Relaxed structures from a DFT study of a recoiling W atom in WSe2; 2H polytype, bonded to 6 Se, 150-atom cell at 0 K, at r2SCAN+rVV10's lattice, 36° from pointing at a bonded neighbour, on a line that passes 0.9 Å from the W atom 3.2 Å ahead

They can include metastable forms, forms that only their symmetry keeps from distorting, and reference structures, such as a clean host or a free molecule. Many lattices were held, and may come from another functional. Learned potentials proposed many of the starting structures, and made any amorphous part.

A supercell after a recoil (100 Se and 50 W atoms), relaxed in r2SCAN:
150
Lattice="6.6108 5.7251 -13.1797 1.6527 8.5876 13.1797 16.5269 0 0" pbc="T T T"
Se 14.653 6.692 -11.401
Se 18.004 6.707 -11.417
Se 21.28 6.707 -11.426
Se 11.303 6.696 -11.311
Se 8.026 6.71 -10.915
W 14.672 4.776 -9.753
W 17.995 4.788 -9.769
W 11.336 4.775 -9.674
W 21.255 4.887 -9.729
W 13.013 7.617 -9.699
W 16.331 7.634 -9.743
W 19.687 7.575 -9.737
W 8.019 4.691 -9.563
W 22.682 7.587 -9.533
W 9.774 7.69 -9.528
Se 13.038 3.799 -8.081
Se 16.337 3.82 -8.112
Se 19.632 3.873 -8.092
Se 14.701 6.666 -8.073
Se 18.028 6.665 -8.085
Se 6.287 3.835 -8
Se 9.729 3.767 -7.98
Se 11.423 6.652 -7.958
Se 7.967 6.666 -7.914
Se 14.624 4.819 -4.988
Se 18.025 4.825 -5.006
Se 4.797 4.805 -4.915
Se 8.073 4.778 -4.875
Se 11.344 4.779 -4.89
Se 6.414 7.623 -4.862
Se 9.711 7.614 -4.873
Se 13.011 7.635 -4.89
Se 16.334 7.648 -4.899
Se 19.657 7.644 -4.885
Se 8.057 10.444 -4.907
Se 11.384 10.439 -4.922
Se 14.69 10.475 -4.892
Se 17.987 10.485 -4.872
Se 21.276 10.466 -4.88
W 16.332 3.894 -3.412
W 3.11 3.81 -3.329
W 13.03 3.807 -3.285
W 14.672 6.674 -3.254
W 17.992 6.67 -3.257
W 6.417 3.808 -3.239
W 9.715 3.807 -3.216
W 4.761 6.677 -3.209
W 8.065 6.673 -3.197
W 11.372 6.676 -3.215
W 6.409 9.533 -3.213
W 9.725 9.532 -3.233
W 13.03 9.533 -3.227
W 16.332 9.535 -3.215
W 19.633 9.533 -3.204
Se 16.31 1.92 -1.979
Se 3.109 1.871 -1.735
Se 17.968 4.722 -1.652
Se 6.385 1.885 -1.598
Se 9.724 1.891 -1.563
Se 13.059 1.89 -1.64
Se 4.728 4.731 -1.593
Se 11.398 4.747 -1.574
Se 14.708 4.739 -1.64
Se 13.038 7.624 -1.561
Se 16.333 7.604 -1.577
Se 19.619 7.611 -1.552
Se 8.077 10.534 -1.592
Se 11.373 10.523 -1.591
Se 14.674 10.498 -1.559
Se 21.292 10.508 -1.553
Se 8.057 4.751 -1.546
Se 6.409 7.63 -1.533
Se 9.725 7.639 -1.544
Se 17.979 10.49 -1.54
Se 17.282 1.404 0.139
Se 17.976 12.414 1.75
Se 6.374 3.8 1.807
Se 9.71 3.811 1.772
Se 13.02 3.782 1.81
Se 14.66 6.633 1.794
Se 17.954 6.616 1.815
Se 4.737 6.654 1.783
Se 8.053 6.672 1.764
Se 11.356 6.661 1.771
Se 12.991 9.542 1.775
Se 16.31 9.524 1.759
Se 19.632 9.532 1.759
Se 6.411 9.553 1.772
Se 9.694 9.563 1.793
Se 14.626 12.425 1.794
Se 21.328 12.43 1.771
Se 8.045 12.452 1.842
Se 16.292 3.72 1.937
Se 3.064 3.775 1.879
Se 11.312 12.44 1.853
W 8.056 4.765 3.436
W 6.401 7.633 3.428
W 9.705 7.63 3.432
W 13.003 7.621 3.436
W 16.301 7.622 3.444
W 19.617 7.631 3.44
W 14.66 10.489 3.425
W 17.973 10.497 3.41
W 21.283 10.505 3.429
W 17.955 4.741 3.543
W 4.731 4.771 3.485
W 11.353 4.754 3.451
W 14.645 4.752 3.511
W 8.03 10.509 3.466
W 11.353 10.499 3.466
Se 13.006 3.746 5.128
Se 6.42 3.823 5.12
Se 9.703 3.808 5.106
Se 4.755 6.704 5.106
Se 8.055 6.677 5.09
Se 11.354 6.67 5.101
Se 14.644 6.693 5.122
Se 17.955 6.706 5.124
Se 6.384 9.531 5.101
Se 9.693 9.53 5.11
Se 13.018 9.526 5.097
Se 16.322 9.549 5.08
Se 19.622 9.559 5.081
Se 16.241 3.806 5.235
Se 3.107 3.887 5.238
Se 3.122 7.556 8.139
Se 4.83 10.516 8.133
Se 17.958 10.504 8.112
Se 6.457 7.599 8.217
Se 16.298 7.563 8.181
Se 8.118 10.508 8.247
Se 14.604 10.506 8.194
Se 9.737 7.62 8.286
Se 13.006 7.614 8.282
Se 11.36 10.496 8.286
W 3.166 9.505 9.716
W 6.441 9.535 9.842
W 16.261 9.495 9.774
W 1.458 6.676 9.857
W 4.773 6.654 9.852
W 8.075 6.666 9.932
W 14.682 6.668 9.927
W 9.722 9.531 9.945
W 13.019 9.539 9.926
W 11.371 6.669 9.964
Se 6.394 7.643 11.54
Se 3.132 7.652 11.454
Se 16.358 7.661 11.531
Se 9.708 7.627 11.618
Se 13.041 7.636 11.604
